Task: estimate the SevenNet-l3i5 (machine-learned potential) result for Cu$_5$ZnSe [P4/mmm].
Answer: formation energy from the elements -0.04 eV per atom

Q: What does LDA give for CaNi$_3$ZnAl [P2/m] (remark: doubtful: it includes the strain energy of another functional's geometry)?
A: The formation energy from the elements is -0.38 eV per atom.

Task: estimate the SOGGA11 result for In$_2$Sn [C2/m].
Answer: formation energy from the elements -0.04 eV per atom

Q: What does HSE06 give for FeCo$_3$Ni$_2$Zn$_2$N$_2$ [Fmmm]?
A: The formation energy from the elements is -0.17 eV per atom.

Task: estimate the HSE06 result for Ga$_6$BAs$_7$ [R3m].
Answer: formation energy from the elements -0.31 eV per atom

Task: estimate the HSE06 result for Ti$_4$ZrV$_3$C$_4$ [R3m].
Answer: formation energy from the elements -0.64 eV per atom

Task: estimate the PBEsol result for MnCoNiMg [F-43m].
Answer: formation energy from the elements 0.05 eV per atom

Task: estimate the r²SCAN+rVV10+SOC result for W2CSi [Imm2].
Answer: formation energy from the elements 0.30 eV per atom

Q: What does OFR2 give for Ca2CdO3 [Immm]?
A: The formation energy from the elements is -2.43 eV per atom.

Task: estimate the HSE06 result for TiTa$_2$Pt [Ama2].
Answer: formation energy from the elements -0.63 eV per atom

Q: What does LDA give for CaCu$_2$Sn [P4/mmm]?
A: The formation energy from the elements is -0.09 eV per atom.

Q: What does PBEsol+D3(BJ) give for GaGeAs [R-3m] (remark: doubtful: it includes the strain energy of another functional's geometry)?
A: The formation energy from the elements is -0.10 eV per atom.

Task: estimate the PBEsol result for Hf$_2$NbAl [P4/mmm].
Answer: formation energy from the elements -0.20 eV per atom

Task: estimate the RPA@r²SCAN result for VP [P-6m2].
Answer: formation energy from the elements -0.82 eV per atom
Experimentally, VP (P63/mmc) has a formation enthalpy of -255.2 kJ/mol (298 K).

Q: What does r²SCAN+rVV10 give for Ca2LaTaO6 [R-3]?
A: The formation energy from the elements is -3.40 eV per atom.

Q: What does PBEsol give for Ni$_9$InSb$_2$ [P-3m1]?
A: The formation energy from the elements is -0.17 eV per atom.

Task: estimate the RPA@PBEsol result for Sc$_2$NiPd [P4/mmm] (remark: doubtful: it includes the strain energy of another functional's geometry).
Answer: formation energy from the elements -0.71 eV per atom

Q: What does r2SCAN give for ordered Mg$_{0.25}$Cd$_{0.25}$Zn$_{0.5}$Se [R3m]?
A: The formation energy from the elements is -0.96 eV per atom.

Q: What does PBEsol give for ordered WSi$_{1.75}$Ge$_{0.25}$ [Imm2]?
A: The formation energy from the elements is -0.39 eV per atom.

Q: What does RPA@r²SCAN give for ordered Mg$_{0.5}$Zn$_{0.5}$S$_{0.5}$Se$_{0.5}$ [P4/mmm]?
A: The formation energy from the elements is -1.17 eV per atom.

Q: What does r2SCAN give for Ag$_4$C$_2$S$_3$O$_3$ [Pm]?
A: The formation energy from the elements is -0.42 eV per atom.

Q: What does r2SCAN give for In$_2$Al [I4/mcm]?
A: The formation energy from the elements is 0.09 eV per atom.

Q: What does MACE-MPA-0 (machine-learned potential) give for Ca2RuZnO6 [I4/m]?
A: The formation energy from the elements is -1.97 eV per atom.

Q: What does HSE06 give for Ca2Zn2In [Immm]?
A: The formation energy from the elements is -0.34 eV per atom.